Calculated properties

HSE06 on r2SCAN geometries gives a Ga atom (bonded to 5 O; 3.88 Å from the defect) at interstitial H (charge +1; as a hydroxyl; nearest metals Ga at 2.2 Å, Ga at 2.5 Å, In at 2.6 Å, Ga at 2.8 Å and Ga at 3.0 Å) in amorphous In-Ga-O with In:Ga = 1:5 (remark: such values missed their lab check; a learned potential made the glass) a quadrupole coupling C_Q of ⁷¹Ga of 25.4 MHz.
LAK on r2SCAN geometries predicts that an In atom (bonded to 4 O; 2.90 Å from the defect) at interstitial H (charge -1; as a hydroxyl; nearest metals Zn at 2.1 Å, Zn at 2.4 Å, In at 2.7 Å, In at 2.8 Å and In at 2.9 Å) in amorphous In-Zn-O with In:Zn = 2:1 (remark: such values missed their lab check, which had only other elements; a learned potential made the glass; it may ionize in a larger cell; metals trap two of the electrons, and in HSE06 such forms are almost never as stable as charge +1) has a quadrupole coupling C_Q of ¹¹⁵In of -348 MHz.
ωB97M-V//ωB97X-D3(BJ) gives the addition VOCl3(g) + BCl3(g) → V(BCl2O)Cl4(g) (remark: not checked against measurements) a reaction enthalpy at 298 K of 53.9 kJ/mol, a Gibbs energy of reaction at 100 °C and 1 bar of 113.8 kJ/mol, a Gibbs energy of reaction at 200 °C and 1 bar of 131.2 kJ/mol, a Gibbs energy of reaction at 300 °C and 1 bar of 148.6 kJ/mol and a Gibbs energy of reaction at 400 °C and 1 bar of 166.0 kJ/mol.
DFT-LDA predicts that wurtzite GaN with Zn on 8.33% of the cation sites and Hf on 8.33% of the cation sites ((0001) film at -2% biaxial strain, one quasi-random Ga40Zn4Hf4N48 cell, uniform polarization reversal through the layered hexagonal structure) (remark: the same calculation in r2SCAN+rVV10 missed its lab check; real films switch at far lower fields) has an intrinsic coercive field from the path's steepest slope (forward) of 45.8 MV/cm and an intrinsic coercive field from the path's steepest slope (backward) of 44.1 MV/cm.
HSE06 on r2SCAN geometries gives a Zn atom (bonded to 4 O; 2.93 Å from the defect) at an O vacancy holding one H (charge -1; as H on metal; the missing O was bonded to 1 In and 3 Zn; nearest metals Zn at 1.9 Å, Zn at 2.1 Å, Zn at 2.1 Å, In at 2.2 Å and Zn at 3.1 Å) in amorphous In-Zn-O with In:Zn = 1:3 (remark: such values missed their lab check; a learned potential made the glass; it may ionize in a larger cell; metals trap two of the electrons, and in HSE06 such forms are almost never as stable as charge +1) a quadrupole coupling C_Q of ⁶⁷Zn of 16.6 MHz.
harmonic transition-state theory on r2SCAN+rVV10//rev-vdW-DF2 gives the reaction CCCC* → 2 C2* on Sc/Si-terminated ScSi(010) (axes c < a < b) (remark: the same calculation in rev-vdW-DF2 missed its lab check on barriers) a log10 of the forward rate constant in s⁻¹ (200 °C) of 5.4, a log10 of the forward rate constant in s⁻¹ (300 °C) of 6.6, a log10 of the forward rate constant in s⁻¹ (400 °C) of 7.4 and a log10 of the backward rate constant in s⁻¹ (300 °C, per site at unit coverages) of 2.1.
r2SCAN ΔSCF gives an O atom (neighbours Ga at 1.86 Å (which has 4 O), Ga at 1.92 Å (5 O), Ga at 1.98 Å (6 O)) in Ga2O3 in the amorphous phase (defect-free, quenched sample 8) (remark: not checked against measurements; a learned potential made the glass) a core-level O 1s binding-energy shift (relative to its element's mean in the defect-free film) of -0.88 eV.
rev-vdW-DF2 gives the reaction Ni(Me-amd)2* → Ni(Me-amd)* + Me-amd* on Al-terminated NiAl(100) (Me-amd: N,N'-dimethylacetamidinate) a Ni-C distance in the transition state (breaking bond) of 2.43 Å, a magnitude of the transition state's imaginary frequency (rigid slab) of 90 cm-1, a net Bader charge on the adsorbate in the transition state of -4.84 e and a zero-point correction to the forward barrier of -0.07 eV.
harmonic transition-state theory on optB88-vdW//rev-vdW-DF2 predicts that the reaction cyclo[CH(O)CHCHCHCHCH]* → C6H6* + O* on Ir(100) (remark: the same calculation in rev-vdW-DF2 missed its lab check on barriers) has a log10 of the forward rate constant in s⁻¹ (200 °C) of 10.7, a log10 of the forward rate constant in s⁻¹ (300 °C) of 11.2, a log10 of the forward rate constant in s⁻¹ (400 °C) of 11.5 and a log10 of the backward rate constant in s⁻¹ (300 °C, per site at unit coverages) of 0.3.
optB88-vdW//rev-vdW-DF2 gives CoCl adsorbed on the Co/Si-terminated (100) surface of CoSi precovered with Co at 20.5 nm⁻² (1.17 nm² cell) (remark: the same calculation in rev-vdW-DF2 missed its lab check on clean surfaces) a formation energy (against Co(s), HCl(g) and H2(g)) of -1.36 eV and a change in adsorption energy from the clean surface (positive if weaker) of -0.45 eV.
DFT (PBEsol) gives a single Pt adatom on monolayer 1T-PtSe2 (remark: the same calculation in r2SCAN+rVV10 missed its lab check on barriers) a hopping diffusion barrier in the easiest direction of 0.159 eV.
r2SCAN meta-GGA predicts that H on O's site in alpha-Al2O3 (R-3c) (charge -2, 1 unpaired electron, H relaxed off the site, like an interstitial beside a vacancy) has a distance from H to Al (the 4th nearest Al among the neighbors of H and of its starting site) of 2.96 Å and a stretching force constant between H and Al (the 4th nearest Al among the neighbors of H and of its starting site) of 0.3 eV/Å².
RPBE gives Zn segregated to the coincidence interface between Ru(0001) and N-terminated TaN(0001) in the WC structure (one solute atom per 1.01 nm², matched at 16:13 surface cells, rotated by 13.9°, TaN strained by 2.2% and 2.2%) (remark: not checked against measurements; an idealized interface, with no sites tried inside the TaN) a segregation energy from a substitutional site in bulk Ru (negative if bound) (most stable site) of -0.94 eV.
transition-state theory with Eckart tunneling on ωB97M-V//ωB97X-D3(BJ) gives the gas-phase ligand exchange Cu(dmap)2 + AlH(CH3)2 → CuH(dmap) + Al(dmap)(CH3)2 (dmap: 1-dimethylamino-2-propoxide) (remark: not checked against measurements; in ωB97M-V at 300 °C it's limited by collisions, so only an upper bound; overstated, as the saddle lies below the reactants; the pair may be trapped as a complex) a log10 of the reaction probability per collision (100 °C, high-pressure limit) of 0.0, a log10 of the reaction probability per collision (200 °C, high-pressure limit) of 0.0, a log10 of the reaction probability per collision (300 °C, high-pressure limit) of 0.0 and a log10 of the reaction probability per collision (400 °C, high-pressure limit) of 0.0.
r2SCAN on HSE06 geometries predicts that a nearest-neighbor Al_{Si}–Ga_{Si} pair in α-quartz silicon(IV) oxide (P3221) (charge -1, spin 1/2, about C1 symmetry, nucleus: Si with 4 O at 1.58 to 1.62 Å, 3.4 Å from the atom with the most spin) has a net spin on the atom (in its Voronoi cell) of 0.000 electrons.
r2SCAN meta-GGA predicts that an O atom (bonded to 1 In and 2 Ga; 2.71 Å from the defect) at interstitial H (charge +1; as a hydroxyl; nearest metals Ga at 2.4 Å, Ga at 2.6 Å, In at 2.7 Å, Ga at 2.8 Å and Ga at 3.0 Å) in amorphous In-Ga-Zn-O (In:Ga:Zn = 2:3:1) (remark: not checked against measurements; a learned potential made the glass; without the cell's charged background, about 0.2 eV higher per unit of positive charge; with the core hole its sign may differ) has an initial-state O 1s binding-energy shift (relative to its element's mean in the defect-free film) of -0.05 eV and an initial-state O 1s binding-energy shift (relative to the same atom without the defect) of -0.09 eV.